DFT results

At the optB86b-vdW level, a stack of 5 WS2 monolayers in AbA/BcB/CbC/BaB/AbA order from the bottom (sites lettered from the bottom, anions in capitals) (remark: not checked against measurements; this method probably binds layers somewhat too strongly) shows a binding energy per interface between layers of 25.26 meV Å⁻². At the optB86b-vdW level, a 5-layer WSe2 film with AbA CaC AbA CaC AcA layer stacking (sites lettered from the bottom, anions in capitals) (remark: not checked against measurements; sensitive to the choice of valence shells) shows a binding energy per interface between layers of 24.98 meV Å⁻².